- uncoated beta-Ga2O3(010), ordered monolayer of the carboxylic acid C11H5F17O2 (R-COOH → RCOO* + H*, R = 1H,1H,2H,2H-perfluorodecyl, H* on a surface anion), 1.46 molecules per nm², 1 per cell: rev-vdW-DF2 (remark: not checked against measurements; the uncoated surface has a lower, rebuilt form) reaction energy per molecule (from the uncoated surface and the gas, negative if favourable) -3.78 eV, reaction energy per area (from the uncoated surface and the gas, negative if favourable) -5.5 eV/nm²